| compound | symmetry | case | method | theoretical band gap [eV] |
|---|---|---|---|---|
| LaZnPS | R-3m | (11-20) surface, 4.3 Å thick film | hybrid DFT (HSE06) | 2.48 |